Calculated properties

Formula	Space group	System	Functional	N(E) within ~0.4 eV of E_F [states/eV per atom]
CaYZn4	Immm, no. 71	neutral Ca vacancy, 24-atom cell	DFT-PBEsol	0.652